DFT results

According to SevenNet-0 (machine-learned potential), CaLu2O4 (Fd-3m, no. 227) (remark: without LO-TO splitting) has a highest zone-center phonon frequency of 573 cm⁻¹.
According to rMS-RPBEl, Mg2Sc3MnS8 (R-3m) (at 3 GPa) has a density of states within about 0.4 eV of the Fermi level of 0.139 states/eV per atom, a spin polarisation near the Fermi level of 99.48 % and a largest spin moment on one atom of 3.736 μB.
At the r2SCAN meta-GGA level, HfIr5Al4 (P4/mmm, no. 123) (+2.25% axial strain along [001] at fixed cross-section) shows a mean distance to the nearest neighbour of 2.630 Å, a shortest distance from Hf to its first shell of neighbours of 2.870 Å and a longest distance from Hf to its first shell of neighbours of 2.975 Å.
According to DD-r2SCANH, Lu8O8H7F (R3m, no. 160) (at 20 GPa) has a calculated smallest direct gap of 5.168 eV.
According to r2SCAN meta-GGA, La2Mo4O15 (P21/c) (+1% biaxial strain in the (001) plane) has a calculated band gap of 3.69 eV.
According to r2SCAN+rVV10, molybdenum diselenide (MoSe2) (C2/m, no. 12) (at 1 GPa) has a longest distance from Se to its first shell of neighbours of 2.632 Å and a change in volume of -2.817 %.
According to r2SCAN+D3(BJ), europium oxybromide (EuOBr) (P4/nmm, no. 129) (+0.8% axial strain in the [001] direction) has a density of states within about 0.2 eV of the Fermi level of 0.449 states/eV per atom, a spin polarisation near the Fermi level of 99.94 %, a largest spin moment on one atom of 5.934 μB, an energy relative to the unstrained cell of -0.019 meV/atom and a uniaxial stress, positive in tension of 0.139 GPa.
According to HSE12, HfSn4S4Se6 (P3m1, no. 156) has a calculated band gap of 1.48 eV.